Relaxed structures from a DFT study of these cases:
- an O vacancy with added H near the interface of amorphous ZrO2 on amorphous SiO2
- an O vacancy near the interface of amorphous ZrO2 on amorphous SiO2

They can include metastable forms and reference structures, such as a clean host or a free molecule. Learned potentials proposed many of the starting structures, and made any amorphous part.

A periodic cell (HO149Si35Zr40, charge -1), relaxed in r2SCAN:
225
Lattice="11 0 0 0 11 0 0 0 24.5741" pbc="T T T"
O 7.042 3.665 0.092
Zr 8.072 7.361 0.133
Si 8.025 2.35 0.186
Zr 3.269 10.742 0.249
O 1.229 3.256 0.547
O 0.751 8.638 0.478
O 7.067 1.212 0.896
Zr 4.343 7.583 0.937
O 9.346 2.783 1.054
Zr 10.64 4.655 1.156
O 1.555 0.268 1.283
O 8.754 5.736 1.305
O 6.269 8.007 1.283
Zr 10.774 10.268 1.282
O 9.045 8.68 1.476
Zr 7.303 10.08 1.545
O 3.952 0.854 1.875
O 3.381 9.242 1.923
O 9.098 0.158 2.039
Zr 2.241 2.141 2.112
O 0.605 5.948 2.339
O 4.168 3.314 2.45
O 3.425 6.695 2.504
Zr 5.677 1.935 2.686
O 7.418 2.95 2.923
O 5.848 10.811 2.937
O 0.282 1.669 3.036
Zr 7.827 4.948 2.991
O 0.243 9.151 3.018
Zr 9.325 1.935 3.166
O 9.816 4.173 3.215
Zr 1.684 7.672 3.311
O 1.753 3.67 3.437
O 5.885 5.428 3.448
O 7.625 9.253 3.416
Zr 9.409 8.34 3.626
Zr 3.71 10.465 3.557
Zr 3.865 4.979 3.652
O 2.616 1.087 3.991
O 8.262 6.649 4.05
Zr 0.336 5.086 4.413
O 8.288 0.645 4.468
O 10.955 7.161 4.59
O 2.76 8.818 4.56
O 5.477 1.73 4.666
O 2.212 6.037 4.672
Zr 6.712 10.241 4.933
Zr 1.18 2.102 5.075
O 10.015 2.452 5.267
O 7.541 4.41 5.296
O 4.712 10.264 5.258
O 3.889 3.905 5.375
Zr 6.604 6.32 5.441
O 6.197 8.289 5.431
O 9.314 9.042 5.561
O 0.333 0.249 5.65
O 4.573 6.314 5.66
O 1.26 3.967 5.899
O 10.102 5.336 6.102
Zr 9.297 0.428 6.223
Zr 4.224 8.412 6.253
Zr 4.53 2.239 6.389
Zr 8.891 3.716 6.556
O 2.485 1.689 6.694
Zr 2.807 5.244 6.7
Zr 9.893 7.305 6.664
O 7.394 10.676 6.824
O 7.878 6.672 7.016
O 3.005 9.839 7.226
Zr 1.073 10.165 7.152
O 8.45 1.883 7.311
O 0.694 8.18 7.259
O 4.95 0.626 7.595
O 3.223 7.071 7.619
O 6.03 2.915 7.679
O 10.09 10.484 7.897
O 3.49 3.752 8.026
O 5.172 8.776 7.999
O 1.267 5.525 8.083
O 0.095 2.913 8.258
Zr 6.833 0.977 8.366
O 8.87 4.339 8.493
O 5.662 5.774 8.587
Zr 1.923 2.306 8.654
O 9.852 6.877 8.731
O 1.447 0.263 8.837
Zr 3.891 10.528 9.013
Zr 7.825 6.078 9.083
Zr 1.683 7.384 9.062
Zr 10.793 4.664 9.319
Zr 5.217 3.922 9.37
Zr 4.861 7.483 9.474
O 3.563 1.536 9.685
O 3.135 8.754 9.684
O 5.998 10.516 9.708
O 8.465 0.988 9.818
O 0.416 8.863 9.933
Zr 10.312 10.658 9.9
O 6.956 7.674 9.994
O 6.061 2.177 10.239
O 3.323 6.249 10.213
O 7.019 4.521 10.32
O 1.466 3.581 10.475
O 0.78 6.129 10.556
Zr 8.054 2.81 10.764
O 9.031 9.292 10.829
Zr 10.147 7.508 10.919
O 9.891 3.637 11.006
Zr 7.011 9.486 11.071
O 0.053 0.923 11.169
O 4.077 3.857 11.157
O 5.062 8.453 11.443
O 3.865 10.751 11.507
Zr 4.251 1.816 11.625
Zr 2.504 5.158 11.637
Zr 0.312 2.642 12.047
H 8.662 6.502 12.061
Si 4.127 9.414 12.36
O 7.261 10.894 12.424
O 2.43 2.026 12.586
O 7.996 2.39 12.674
O 0.19 7.41 12.655
O 7.174 8.201 13.109
O 2.836 8.741 13.083
O 5.505 1.72 13.15
Si 7.039 1.229 13.291
O 0.924 4.375 13.256
O 3.392 5.928 13.295
Si 8.29 7.054 13.443
O 5.106 9.76 13.652
O 0.315 1.863 13.935
Si 1.864 1.478 14.034
O 7.636 5.798 14.219
Si 10.983 7.497 14.23
O 2.077 10.915 14.187
Si 6.107 8.683 14.303
O 9.377 7.739 14.42
Si 2.228 9.359 14.463
O 9.607 4.191 14.623
Si 4.28 6.053 14.619
O 5.333 7.314 14.625
Si 0.209 4.58 14.722
O 7.447 0.942 14.829
O 5.024 4.617 14.843
O 0.811 8.725 14.857
O 0.381 6.16 15.036
O 2.756 2.216 15.14
Si 8.308 4.83 15.35
O 7.033 9.376 15.442
O 3.219 9.178 15.731
Si 7.662 10.819 15.941
O 7.186 3.818 15.955
O 3.507 6.306 16.045
O 0.686 3.852 16.095
Si 5.571 3.876 16.18
O 9.217 10.834 16.429
O 4.961 2.396 16.454
Si 3.411 1.959 16.587
O 8.831 5.734 16.588
O 0.326 1.361 17.046
O 3.169 0.446 17.054
Si 3.355 9.864 17.181
O 6.85 0.22 17.275
Si 0.917 2.869 17.351
O 5.022 4.716 17.474
Si 4.287 6.172 17.464
Si 10.019 0.58 17.632
O 2.518 2.834 17.622
O 5.546 7.175 17.656
O 4.816 9.67 17.778
Si 8.941 5.731 18.19
O 2.384 9.11 18.228
O 9.158 1.717 18.43
Si 6.154 10.287 18.37
O 3.238 6.557 18.635
O 0.205 3.344 18.732
O 10.303 6.456 18.656
O 8.763 4.242 18.763
O 7.043 8.998 18.778
O 10.373 10.491 18.779
O 7.774 6.537 18.89
Si 6.51 7.475 18.916
Si 9.69 3.028 19.231
Si 2.627 7.917 19.306
O 5.906 0.168 19.688
O 1.227 7.569 19.949
Si 10.69 7.171 20.053
O 5.819 7.153 20.336
Si 9.863 10.139 20.282
O 9.857 8.527 20.392
O 3.596 8.442 20.512
O 8.382 10.707 20.6
O 9.597 2.868 20.849
Si 6.968 0.443 20.867
O 7.155 2.034 20.982
O 10.475 6.113 21.267
O 10.873 10.858 21.333
Si 4.665 7.572 21.379
Si 8.291 2.826 21.816
O 3.886 6.274 21.946
O 7.736 4.293 22.194
O 6.297 10.917 22.228
O 5.393 8.457 22.541
O 1.044 7.492 22.736
Si 0.391 0.297 22.797
O 0.955 1.837 22.787
Si 10.686 6.551 22.821
O 5.169 4.211 22.913
O 2.571 4.078 22.957
Si 3.835 5.121 23.105
O 1.686 10.248 23.12
O 8.522 2.038 23.227
O 9.438 7.428 23.307
Si 6.123 9.716 23.266
Si 6.662 4.612 23.382
Si 1.956 2.764 23.699
Si 1.587 8.643 23.697
O 6.747 6.146 23.799
O 10.85 5.33 23.869
O 7.518 9.354 24.008
O 10.38 10.986 23.988
O 3.167 8.594 24.056
O 3.096 1.749 24.246
O 3.874 5.889 24.52
O 5.243 10.229 24.537

A periodic cell (HO149Si35Zr40, charge +1), relaxed in r2SCAN:
225
Lattice="11 0 0 0 11 0 0 0 24.5741" pbc="T T T"
O 7.052 3.721 0.112
Zr 8.068 7.381 0.067
Si 8.011 2.396 0.2
Zr 3.29 10.782 0.23
O 1.248 3.297 0.543
O 0.769 8.7 0.459
O 7.054 1.268 0.938
Zr 4.358 7.601 0.911
O 9.334 2.828 1.074
Zr 10.659 4.674 1.138
O 6.278 7.998 1.248
O 1.605 0.299 1.278
Zr 10.8 10.345 1.255
O 8.762 5.852 1.405
O 9.054 8.742 1.372
Zr 7.274 10.095 1.48
O 3.985 0.872 1.88
O 9.081 0.162 2.006
O 3.33 9.225 1.965
Zr 2.272 2.165 2.083
O 0.654 5.959 2.305
O 4.207 3.35 2.496
O 3.476 6.69 2.51
Zr 5.699 1.951 2.719
O 5.837 10.789 2.946
O 0.27 1.652 2.984
O 7.418 3.022 2.985
O 0.238 9.161 2.959
Zr 9.305 1.934 3.116
Zr 7.887 5.006 3.074
O 9.839 4.191 3.224
Zr 1.722 7.721 3.238
O 7.565 9.152 3.306
O 1.739 3.65 3.439
Zr 9.375 8.302 3.395
Zr 3.722 10.474 3.547
O 5.948 5.453 3.616
Zr 3.913 5.02 3.694
O 2.616 1.084 3.979
O 8.332 6.648 4.249
O 8.21 0.627 4.38
Zr 0.387 5.086 4.36
O 10.946 7.19 4.473
O 2.709 8.824 4.606
O 5.418 1.698 4.678
O 2.211 6.045 4.673
Zr 6.714 10.13 4.876
Zr 1.162 2.064 5.025
O 10.014 2.376 5.217
O 9.262 9.116 5.324
O 4.708 10.195 5.272
O 3.859 3.872 5.407
O 7.615 4.405 5.476
O 6.193 8.197 5.489
O 0.31 0.201 5.593
Zr 6.562 6.219 5.596
O 4.511 6.288 5.643
O 1.238 3.93 5.891
Zr 9.241 0.398 6.099
O 10.174 5.37 6.062
Zr 4.188 8.372 6.233
Zr 9.862 7.385 6.284
Zr 4.464 2.167 6.388
Zr 9.07 3.675 6.584
O 2.415 1.605 6.703
Zr 2.764 5.168 6.686
O 7.337 10.674 6.749
O 8.061 6.767 7.073
Zr 0.971 10.134 7.111
O 8.424 1.863 7.228
O 0.492 8.092 7.262
O 2.873 9.672 7.43
O 4.896 0.546 7.628
O 3.209 7.003 7.593
O 5.921 2.877 7.671
O 9.951 10.346 7.757
O 5.146 8.715 8.012
O 3.404 3.669 8.057
O 1.213 5.543 8.131
O 0.071 2.994 8.202
O 5.763 5.711 8.245
Zr 6.803 1.004 8.28
O 8.849 4.243 8.541
O 1.081 0.325 8.733
Zr 1.864 2.221 8.656
Zr 7.742 5.963 8.938
Zr 1.714 7.412 8.945
Zr 4.021 10.35 9.073
Zr 5.1 3.965 9.382
Zr 10.845 4.621 9.401
Zr 4.914 7.331 9.453
O 9.662 6.432 9.619
O 8.459 1.076 9.726
O 3.401 1.276 9.699
O 6.117 10.467 9.673
Zr 10.205 10.802 9.738
O 3.235 8.509 9.816
O 0.455 8.891 9.838
O 6.984 7.549 9.9
O 3.731 5.794 10.079
O 6.008 2.193 10.163
O 6.915 4.615 10.347
O 1.393 3.552 10.475
O 1.05 6.275 10.638
O 9.085 9.316 10.649
Zr 7.99 2.843 10.717
Zr 10.377 7.715 11.034
Zr 7.087 9.386 10.986
O 10.959 0.982 11.089
O 9.81 3.753 11.07
O 4.031 3.639 11.196
O 5.251 8.258 11.481
O 4.024 10.527 11.471
Zr 4.204 1.642 11.607
Zr 2.58 5.052 11.626
H 7.817 6.55 11.881
Zr 0.217 2.619 12.101
O 8.411 7.2 12.29
Si 4.306 9.235 12.408
O 7.447 10.656 12.447
O 2.372 1.891 12.537
O 8.008 2.212 12.561
O 0.171 7.715 12.801
O 5.554 1.473 13.016
Si 7.095 1.032 13.233
O 0.957 4.345 13.212
O 3.423 5.86 13.235
O 2.991 8.646 13.156
O 5.337 9.613 13.628
O 0.29 1.792 13.929
Si 1.84 1.38 14.015
Si 8.084 7.371 13.97
O 2.029 10.809 14.126
Si 10.976 7.599 14.387
O 9.597 4.058 14.485
O 7.762 5.864 14.459
Si 6.21 8.566 14.517
Si 2.36 9.302 14.516
Si 4.245 5.979 14.615
O 9.411 7.996 14.646
Si 0.174 4.546 14.655
O 5.264 7.252 14.653
O 7.42 0.877 14.803
O 5.017 4.559 14.815
O 0.238 6.129 14.942
O 2.748 2.143 15.09
O 1.018 8.608 15.067
Si 8.391 4.687 15.39
O 3.429 9.274 15.724
O 6.902 9.438 15.716
O 7.18 3.751 15.947
O 0.688 3.857 16.015
O 3.393 6.211 15.992
Si 7.608 10.89 16.05
Si 5.565 3.864 16.183
O 4.897 2.412 16.484
O 9.173 10.929 16.487
Si 3.342 1.969 16.583
O 9.141 5.325 16.663
O 3.013 0.475 17.07
O 0.271 1.444 17.088
Si 3.359 9.917 17.207
Si 0.866 2.953 17.338
O 6.846 0.388 17.382
O 5.064 4.8 17.43
Si 4.159 6.161 17.433
O 2.47 2.906 17.58
Si 9.966 0.68 17.691
O 5.235 7.357 17.662
O 4.766 9.893 17.912
O 2.383 9.023 18.125
Si 8.898 5.717 18.203
O 7.565 6.563 18.307
Si 6.15 10.411 18.45
O 9.127 1.846 18.478
O 3.063 6.425 18.596
O 0.134 3.513 18.68
O 10.142 6.602 18.702
Si 6.41 7.539 18.768
O 6.99 9.053 18.752
O 10.305 10.574 18.824
O 8.688 4.382 19.078
Si 2.588 7.857 19.239
Si 9.676 3.135 19.306
O 5.916 0.235 19.799
O 1.182 7.646 19.935
Si 10.648 7.253 20.079
O 5.916 7.123 20.26
Si 9.844 10.208 20.333
O 3.639 8.366 20.382
O 9.834 8.601 20.476
O 8.373 10.761 20.709
O 9.683 2.87 20.919
Si 6.978 0.533 20.958
O 7.195 2.12 21.024
O 10.486 6.154 21.27
Si 4.732 7.565 21.276
O 10.903 10.922 21.335
Si 8.357 2.87 21.855
O 3.968 6.287 21.909
O 7.819 4.343 22.239
O 6.284 0.047 22.33
O 5.405 8.53 22.422
O 1.09 7.502 22.747
Si 0.435 0.357 22.783
O 1.013 1.887 22.777
Si 10.717 6.583 22.815
O 5.205 4.214 22.899
O 2.605 4.125 22.951
Si 3.886 5.149 23.072
O 1.722 10.294 23.112
Si 6.111 9.744 23.234
O 8.535 2.062 23.266
O 9.48 7.471 23.306
Si 6.688 4.635 23.371
Si 1.993 2.817 23.692
Si 1.611 8.684 23.681
O 6.747 6.18 23.759
O 10.838 5.358 23.874
O 10.425 0.068 23.983
O 7.508 9.36 23.964
O 3.191 8.641 24.056
O 3.124 1.805 24.284
O 3.913 5.925 24.488
O 5.262 10.191 24.57

A periodic cell (HO149Si35Zr40, net moment 1 μB), relaxed in r2SCAN:
225
Lattice="11 0 0 0 11 0 0 0 24.5741" pbc="T T T"
O 7.051 3.732 0.075
Zr 8.063 7.376 0.099
Si 7.999 2.405 0.195
Zr 3.307 10.8 0.216
O 1.25 3.289 0.538
O 0.785 8.743 0.514
O 7.03 1.291 0.928
Zr 4.343 7.607 0.9
O 9.319 2.829 1.074
O 1.622 0.33 1.242
Zr 10.639 4.652 1.163
O 6.263 8.001 1.213
Zr 10.802 10.417 1.317
O 9.051 8.766 1.363
O 8.739 5.892 1.49
Zr 7.26 10.114 1.468
O 3.983 0.903 1.875
O 3.368 9.263 1.929
O 9.029 0.175 2
Zr 2.251 2.162 2.1
O 0.656 5.934 2.293
O 4.175 3.386 2.524
O 3.467 6.705 2.494
Zr 5.678 1.98 2.735
O 0.21 1.532 2.948
O 5.839 10.807 2.947
O 7.396 3.054 2.995
O 0.215 9.191 2.976
Zr 9.268 1.934 3.136
O 9.832 4.175 3.235
Zr 7.893 5.037 3.198
Zr 1.687 7.721 3.222
O 7.527 9.122 3.276
O 1.611 3.574 3.442
Zr 9.351 8.306 3.381
Zr 3.735 10.48 3.538
Zr 3.961 5.073 3.725
O 5.964 5.485 3.696
O 2.579 1.06 3.97
O 8.37 6.678 4.35
O 8.186 0.627 4.382
Zr 0.379 5.075 4.368
O 10.948 7.197 4.437
O 2.732 8.81 4.544
O 2.201 6.036 4.649
O 5.371 1.72 4.672
Zr 6.715 10.088 4.879
Zr 1.138 2.034 5.043
O 10.009 2.366 5.217
O 9.217 9.15 5.294
O 4.712 10.184 5.262
O 3.81 3.86 5.381
O 7.667 4.433 5.522
O 6.173 8.152 5.489
O 0.288 0.182 5.659
O 4.48 6.264 5.655
Zr 6.543 6.197 5.779
O 1.217 3.917 5.889
Zr 9.213 0.385 6.114
O 10.186 5.394 6.073
Zr 4.146 8.368 6.214
Zr 9.836 7.408 6.25
Zr 4.45 2.177 6.413
O 2.379 1.592 6.724
Zr 9.133 3.675 6.651
Zr 2.744 5.158 6.676
O 7.314 10.682 6.733
O 8.092 6.842 7.142
O 8.417 1.878 7.228
O 0.443 8.129 7.244
Zr 0.922 10.19 7.243
O 2.808 9.639 7.445
O 4.889 0.577 7.604
O 3.194 6.999 7.564
O 5.904 2.925 7.67
O 9.859 10.346 7.817
O 5.14 8.73 7.949
O 3.399 3.684 8.036
O 1.202 5.557 8.116
O 5.838 5.76 8.146
O 0.056 3.064 8.181
Zr 6.782 1.026 8.279
O 8.85 4.295 8.581
Zr 1.866 2.231 8.67
O 0.923 0.433 8.817
Zr 1.699 7.444 8.867
Zr 7.757 6.032 9.008
Zr 4.129 10.262 9.09
Zr 5.099 4.012 9.364
Zr 10.854 4.653 9.418
Zr 4.916 7.4 9.479
O 6.244 10.539 9.644
O 8.477 1.189 9.735
O 3.375 1.278 9.68
O 9.688 6.474 9.682
O 3.169 8.465 9.811
O 0.441 8.951 9.803
Zr 10.07 10.83 9.817
O 6.976 7.576 9.996
O 3.796 5.761 10.053
O 5.984 2.229 10.173
O 6.875 4.652 10.321
O 1.396 3.555 10.47
O 1.102 6.303 10.614
Zr 7.965 2.918 10.732
O 9.043 9.272 10.829
Zr 10.472 7.774 11.03
O 9.826 3.76 11.088
Zr 6.965 9.373 11.088
O 10.855 0.919 11.239
O 4.007 3.643 11.197
O 4.037 10.525 11.428
Zr 4.199 1.655 11.564
Zr 2.625 5.095 11.606
O 5.125 8.193 11.586
Zr 0.239 2.62 12.084
O 7.322 10.861 12.339
H 8.959 6.586 12.381
Si 4.206 9.247 12.403
O 2.363 1.839 12.527
O 7.896 2.398 12.61
O 0.253 7.702 12.822
O 5.458 1.579 13.084
Si 7.014 1.166 13.223
O 1.021 4.34 13.207
O 3.497 5.915 13.212
O 7.303 8.179 13.224
O 2.886 8.708 13.172
O 5.2 9.714 13.639
Si 8.39 7.061 13.676
Si 1.841 1.416 14.029
O 0.306 1.882 13.964
O 1.957 10.849 14.241
O 7.709 5.817 14.421
Si 0.069 7.535 14.407
Si 6.167 8.655 14.361
O 9.648 4.133 14.475
Si 4.335 6.025 14.579
O 5.383 7.285 14.642
O 9.47 7.766 14.64
Si 2.313 9.338 14.563
Si 0.254 4.519 14.657
O 7.443 0.895 14.761
O 5.083 4.594 14.804
O 0.438 6.092 14.973
O 2.783 2.172 15.085
O 0.988 8.625 15.131
Si 8.413 4.696 15.38
O 7.047 9.37 15.519
O 3.413 9.264 15.742
Si 7.661 10.847 15.946
O 7.224 3.749 15.963
O 0.689 3.814 16.04
O 3.478 6.265 15.955
Si 5.604 3.879 16.168
O 9.211 10.901 16.442
O 4.943 2.425 16.463
Si 3.391 1.981 16.568
O 9.141 5.389 16.638
O 3.097 0.486 17.07
O 0.319 1.39 17.093
Si 3.375 9.918 17.219
O 6.842 0.287 17.261
Si 0.903 2.904 17.349
O 5.08 4.797 17.42
Si 4.213 6.183 17.406
O 2.509 2.89 17.583
Si 9.996 0.634 17.665
O 5.328 7.332 17.65
O 4.785 9.822 17.917
Si 8.947 5.699 18.203
O 2.374 9.067 18.154
O 9.149 1.798 18.45
O 7.633 6.544 18.419
Si 6.181 10.373 18.396
O 3.106 6.471 18.554
O 0.174 3.442 18.7
O 10.213 6.546 18.713
O 7.037 9.038 18.741
Si 6.457 7.524 18.794
O 10.322 10.534 18.808
O 8.729 4.33 19.019
Si 2.608 7.876 19.238
Si 9.699 3.081 19.291
O 5.968 0.258 19.709
O 1.221 7.614 19.954
Si 10.685 7.223 20.094
O 5.921 7.135 20.275
Si 9.862 10.183 20.325
O 3.657 8.386 20.379
O 9.863 8.575 20.461
O 8.387 10.735 20.68
Si 6.993 0.512 20.912
O 9.682 2.837 20.904
O 7.203 2.097 21.007
O 10.504 6.144 21.295
Si 4.729 7.566 21.284
O 10.896 10.911 21.342
Si 8.356 2.853 21.845
O 3.945 6.287 21.885
O 7.815 4.331 22.199
O 6.272 0.002 22.257
O 5.396 8.509 22.443
Si 0.421 0.353 22.798
O 0.995 1.887 22.776
Si 10.695 6.587 22.846
O 1.066 7.508 22.798
O 2.595 4.126 22.939
O 5.205 4.229 22.863
Si 3.877 5.15 23.055
O 1.71 10.296 23.114
Si 6.12 9.737 23.22
O 8.53 2.058 23.26
Si 6.692 4.643 23.338
O 9.456 7.48 23.307
Si 1.992 2.811 23.684
O 6.772 6.184 23.725
Si 1.596 8.701 23.719
O 10.791 5.356 23.9
O 10.42 0.067 24.004
O 3.186 8.649 24.045
O 7.513 9.364 23.952
O 3.144 1.803 24.226
O 3.915 5.927 24.467
O 5.277 10.226 24.541

A periodic cell (HO149Si35Zr40, charge +3), relaxed in r2SCAN:
225
Lattice="11 0 0 0 11 0 0 0 24.5741" pbc="T T T"
Si 8.017 2.387 0.284
O 7.101 3.783 0.298
Zr 3.298 10.718 0.286
O 0.811 8.663 0.438
O 1.297 3.25 0.567
Zr 4.415 7.549 0.933
O 7.023 1.279 0.984
O 9.36 2.81 1.108
Zr 10.736 4.659 1.078
O 8.895 5.848 1.156
O 6.326 8.037 1.241
Zr 10.792 10.285 1.233
O 9.077 8.742 1.341
O 1.599 0.263 1.387
Zr 7.285 10.076 1.466
O 9.101 0.187 1.993
O 3.961 0.839 1.958
O 3.376 9.185 1.971
Zr 2.271 2.141 2.129
O 0.689 5.947 2.288
O 4.183 3.311 2.505
O 3.553 6.642 2.558
Zr 5.699 1.926 2.667
Zr 7.876 4.958 2.664
O 0.252 9.094 2.936
O 5.855 10.742 2.923
O 7.448 2.994 3.046
O 0.282 1.656 3.109
O 9.801 4.216 3.112
Zr 9.3 1.922 3.162
Zr 1.751 7.667 3.227
O 7.655 9.17 3.289
Zr 9.426 8.246 3.427
O 1.728 3.632 3.488
O 6.006 5.23 3.632
Zr 3.699 10.445 3.572
Zr 3.927 4.961 3.751
O 8.243 6.497 3.97
O 2.714 1.136 4.189
Zr 0.337 5.082 4.296
O 8.26 0.594 4.435
O 10.99 7.155 4.508
O 5.518 1.649 4.619
O 2.685 8.824 4.578
O 2.227 6 4.684
Zr 6.728 10.087 4.816
Zr 1.089 2.105 5.054
O 9.886 2.466 5.343
O 6.109 8.153 5.261
O 4.71 10.203 5.266
O 3.727 3.75 5.443
Zr 6.656 6.213 5.434
O 9.298 8.964 5.352
O 0.188 0.254 5.624
O 9.865 5.303 5.691
O 4.601 6.14 5.69
O 1.075 3.969 5.986
Zr 4.296 1.93 6.141
Zr 9.164 0.546 6.221
Zr 4.174 8.285 6.171
Zr 9.855 7.263 6.375
O 7.43 4.713 6.709
Zr 2.71 5.135 6.717
O 7.315 10.669 6.721
O 2.232 1.602 6.78
Zr 9.214 3.776 6.904
O 7.927 7.172 7.026
Zr 0.917 10.107 7.064
O 2.803 9.648 7.304
O 0.413 8.088 7.406
O 4.688 0.439 7.523
O 8.38 1.932 7.523
O 5.725 2.637 7.513
O 3.038 7.019 7.463
O 9.957 10.394 7.827
O 5.144 8.508 7.867
O 3.336 3.705 8.14
Zr 6.582 0.819 8.214
O 9.591 5.515 8.156
O 1.277 5.466 8.304
O 10.784 3.069 8.39
Zr 1.788 2.35 8.647
O 5.593 5.689 8.747
Zr 7.643 6.036 8.73
O 1.217 0.222 8.846
Zr 1.76 7.376 9.026
Zr 3.658 10.531 9.012
Zr 5.281 3.706 9.167
O 7.505 4.048 9.518
Zr 4.913 7.519 9.538
O 5.703 10.397 9.546
Zr 10.794 4.76 9.599
O 8.147 0.331 9.701
O 3.345 1.503 9.69
O 7.002 7.675 9.794
O 3.188 8.696 9.766
Zr 10.255 10.601 9.772
O 0.45 8.801 10.024
O 6.079 2.043 10.186
O 3.335 6.248 10.169
O 1.377 3.548 10.539
Zr 8.253 2.351 10.554
O 9.102 6.183 10.601
O 0.812 6.255 10.742
Zr 7.129 9.595 10.704
O 10.3 1.268 10.864
O 9.148 9.222 10.889
O 4.16 3.799 11.037
O 9.734 3.748 11.111
H 8.885 5.445 11.206
Zr 10.386 7.693 11.314
Zr 2.612 5.074 11.525
O 5.285 8.49 11.496
O 3.858 10.728 11.526
Zr 4.218 1.789 11.61
Zr 0.2 2.643 12.11
O 7.149 10.751 12.257
Si 4.278 9.433 12.371
O 2.342 1.978 12.535
O 7.956 2.201 12.479
O 5.48 1.636 13.111
Si 6.994 1.077 13.16
O 3.279 5.851 13.206
O 10.885 7.783 13.152
O 3.071 8.698 13.19
O 0.669 4.329 13.262
O 7.61 8.069 13.435
O 5.281 9.788 13.669
O 0.242 1.614 13.816
Si 1.826 1.371 14.003
Si 6.151 8.534 14.098
O 2.137 10.822 14.163
O 5.309 7.213 14.313
O 9.353 4.404 14.517
Si 4.197 6.017 14.507
O 7.493 0.666 14.644
Si 2.567 9.351 14.609
Si 10.988 4.598 14.724
Si 0.115 7.649 14.74
O 4.926 4.594 14.762
Si 8.266 7.821 14.943
O 2.634 2.19 15.106
O 0.297 6.128 15.159
O 1.309 8.568 15.215
O 7.793 6.364 15.36
O 9.722 8.244 15.369
O 7.188 9.066 15.499
Si 8.305 4.836 15.68
O 3.636 9.391 15.827
O 3.425 6.414 15.881
Si 7.591 10.767 15.941
O 0.433 3.709 15.981
O 7.053 3.858 15.961
Si 5.439 3.936 16.163
O 4.797 2.486 16.477
Si 3.249 2.027 16.597
O 9.023 10.905 16.631
O 6.435 0.072 16.975
O 9.189 4.958 17.005
O 3.022 0.531 17.119
O 0.163 1.389 17.162
Si 3.363 9.982 17.329
Si 0.721 2.923 17.363
O 4.926 4.881 17.383
Si 4.114 6.288 17.357
O 2.331 2.952 17.558
O 5.248 7.43 17.578
Si 9.874 0.656 17.813
O 2.291 9.076 18.114
O 7.49 6.453 18.323
O 4.598 9.917 18.334
Si 8.838 5.615 18.431
Si 6.11 10.37 18.396
O 3.019 6.53 18.511
O 9.039 1.823 18.607
O 7.006 9.036 18.647
O 0.04 3.482 18.732
Si 6.39 7.527 18.731
O 10.03 6.623 18.775
O 10.231 10.52 18.892
Si 2.527 7.914 19.235
O 8.647 4.368 19.427
O 6.278 0.442 19.545
Si 9.637 3.09 19.46
O 1.114 7.694 19.894
Si 10.611 7.259 20.124
O 5.862 7.176 20.215
O 3.546 8.327 20.442
Si 9.867 10.18 20.436
O 9.787 8.577 20.585
Si 7.048 0.582 20.935
O 8.455 10.801 20.899
O 7.204 2.167 21.13
O 9.731 2.765 21.06
O 10.555 6.107 21.266
Si 4.694 7.545 21.282
O 0.028 10.856 21.341
O 4.029 6.213 21.914
Si 8.389 2.853 21.973
O 6.154 10.977 22.134
O 7.929 4.338 22.42
O 5.39 8.482 22.436
O 1.197 7.481 22.706
Si 0.524 0.325 22.789
O 1.092 1.854 22.787
Si 10.843 6.541 22.794
O 2.693 4.058 22.979
O 5.294 4.176 22.986
Si 3.954 5.1 23.099
Si 6.081 9.759 23.167
O 1.809 10.271 23.154
O 9.608 7.44 23.28
O 8.483 2.005 23.363
Si 6.746 4.653 23.488
Si 2.064 2.766 23.72
Si 1.683 8.644 23.68
O 0.01 5.312 23.824
O 6.754 6.204 23.837
O 7.507 9.413 23.883
O 10.489 0.043 23.97
O 3.251 8.59 24.092
O 3.157 1.747 24.36
O 3.951 5.884 24.513
Zr 8.144 7.469 24.526
O 5.275 10.256 24.514
